Calculated properties

## Zn4SSe3 in I-42m, +2% uniaxial strain along [001], other dimensions held
DFT (PBEsol) results
energy relative to the unstrained cell: 2.463 meV/atom
uniaxial stress, positive in tension: 1.820 GPa

## zirconium orthogermanate in I4_1/a, -0.8% biaxial strain in the (100) plane
DFT-LDA results
energy relative to the unstrained cell: 1.813 meV/atom
mean in-plane stress, positive in tension: -3.210 GPa

## AlGa3P2As2 in Fmm2, +3.6% shear strain between [010] and [001]
DFT (PBEsol) results
energy relative to the unstrained cell: 5.088 meV/atom
shear stress: 2.114 GPa

## hafnium trisulphide in P2_1/m, +4.5% uniaxial strain along [010], other dimensions held
rVV10 results
energy relative to the unstrained cell: 18.61 meV/atom
uniaxial stress, positive in tension: 6.050 GPa